We ran ωB97M-V//ωB97X-D3(BJ) on the gas-phase dissociative electron attachment e⁻ + MoOCl(NEtMe) → MoCl(NEtMe) + O⁻ (remark: not checked against measurements; a ground state's spin is unsure) and found that its 0 K thermochemical limit for the reaction is 4.99 eV. When CH3NH* → CH3* + NH* on Si-terminated tetragonal WSi2(112) is calculated with rev-vdW-DF2 (remark: the surface itself rearranges), the r(C···N) of the scissile bond in the transition structure is 2.10 Å, the ν‡ (magnitude of the imaginary frequency, fixed slab) is 565 cm^-1, the net charge on the adsorbate at the saddle point (Bader partitioning) is -1.21 e and the zero-point energy contribution to the forward activation barrier is -0.12 eV. We ran r2SCAN-D4//PBE0-D3(BJ) on the gas-phase reaction Sc(Me-amd)3 → Sc(CH3NC(CH3)NCH2)(Me-amd)2 + H (Me-amd: N,N'-dimethylacetamidinate) (remark: not checked against measurements) and found that its ΔH_rxn at 298 K is 334.4 kJ mol⁻¹. We ran RPBE//rev-vdW-DF2 on Ir(MeCp)(cod) adsorbed on Ir(111) precovered with 1.2 (MeCp) per nm² (1.61 nm² cell, cod: 1,5-cyclooctadiene) (remark: the same calculation in rev-vdW-DF2 missed its lab check on clean surfaces) and found that its energy of adsorption (negative = exothermic) is 0.57 eV.